Crystal  Case  Functional  Remark  Result
aqueous cleavage of the Si-Cl bond of Si(OSiH3)(OH)2-Cl (a cluster model of SiO2 with leftover Cl) by water (helped by HF)  3 further explicit waters, etchant at 1 mol/L, associative path  DLPNO-CCSD(T)/CBS//B3LYP-D4 plus ωB97M-V/SMD solvation  this method missed its lab check; the change with temperature is unreliable  lg(k/s⁻¹) per bond from Eyring theory at 80 °C and c(etchant) = 1 mol/L 3.1
the aqueous cleavage of the Si-N bond of Si(NH2)2F-NHSiH3 (a cluster model of silicon nitride) by OH⁻  no further explicit waters, etchant at 1 mol/L, associative path  ωB97M-V/C-PCM//B3LYP-D4  this method missed its lab check; the change with temperature is unreliable; with so few waters the separated reactants lie too high, so the etchant seems too reactive; ωB97M-V's Si-N barriers are far below those from measured etch rates  lg(k/s⁻¹) per bond from Eyring theory at 80 °C and c(etchant) = 1 mol/L 2.2
Si-N bond breaking by H2O, with assistance from H3PO4, in the water-solvated Si(CH3)3-NHSiH3 cluster model of SiCN  3 further explicit waters, etchant at 1 mol/L, direct path with no adduct  r2SCAN-D4/SMD//B3LYP-D4  this method missed its lab check; the change with temperature is unreliable; ωB97M-V's Si-N barriers are far below those from measured etch rates  lg(k/s⁻¹) per bond from Eyring theory at 80 °C and c(etchant) = 1 mol/L 4.2; lg(k/s⁻¹) per bond from Eyring theory at 160 °C and c(etchant) = 1 mol/L 4.0
Si–N bond-breaking reaction between HF2⁻ and a cluster mimicking silicon nitride (Si(OH)3-NHSiH3) under aqueous conditions  3 further explicit waters, etchant at 1 mol/L, associative path  LC-ωPBE-D3(BJ)/SMD//B3LYP-D4  this method missed its lab check; the change with temperature is unreliable; ωB97M-V's Si-N barriers are far below those from measured etch rates  lg(k/s⁻¹) per bond from Eyring theory at 80 °C and c(etchant) = 1 mol/L 2.3